Within PBEsol, Ga5RhU [P4/mmm] (under uniaxial strain of +2.4% in the [100] direction, other dimensions fixed) is found to have a lowest zone-centre optic mode frequency (negative when imaginary) of 96.11 cm^-1.
Sc4AsS3 [I4/mmm] was studied in MACE-MPA-0 (machine-learned potential), where its lowest zone-centre optic mode frequency (negative when imaginary) equals 101.1 cm^-1.